crystal	symmetry	system	method	formation enthalpy [eV per atom]	measured
MoF3	P-62c	-	r2SCAN	-2.5	-
cubic W2Zr	Fd-3m	-	r2SCAN	-0.1	-
MnF2	Pnma	-	r2SCAN+U	-2.9	MnF2 (P42/mnm): formation enthalpy = -190 kcal/mol, or -2.75 eV/atom (298 K)
Mn4Ni3Pt	I4/mmm	-	r2SCAN	-0.4	-
cubic perovskite NbSrO3	Pm-3m	-	r2SCAN	-3.1	-
rhombohedral MnBr3	R-3c	-	r2SCAN+rVV10	-0.9	-
orthorhombic Ta3GeC	Pnma	no spin	PBE	-0.4	-
tetragonal CdTl4Te3	I4/mcm	-	r2SCAN+rVV10	-0.3	-
orthorhombic AlCo2Y2	Immm	no spin	r2SCAN	-0.2	-
trigonal Ga2Ir2Li5	P-3m1	-	r2SCAN	-0.4	-
corderoite (Hg3S2Cl2)	I213	-	r2SCAN	-0.5	-
orthorhombic Ta2ScB2O	Cmmm	-	PBE	-1.3	-
ZrB	Pmmm	-	PBE	-0.7	-
K2NaTlF6	Fm-3m	-	HSE06	-2.5	-
tetragonal AuAgRb2I6	I4/mmm	-	r2SCAN+rVV10	-0.8	-
trigonal GaFeMn3S6	P3m1	-	r2SCAN	-0.9	-
monoclinic NbMgNa3O5	P2/c	-	r2SCAN	-2.5	-
CsBi2CdO6	P2	no spin	r2SCAN+rVV10	-1.2	-
HgIBr	Cmc21	-	r2SCAN	-0.5	-
K4WZnP4	I222	-	PBE	-0.4	-
ScPdAs	P63mc	no spin	r2SCAN	-1.1	-
Sc2Co2Sn	P4/mbm	-	r2SCAN	-0.4	-
orthorhombic W3Ti5B4N4	Pmm2	-	r2SCAN	-1.2	-
tetragonal Fe2SrAsP	I4mm	-	r2SCAN	-0.7	-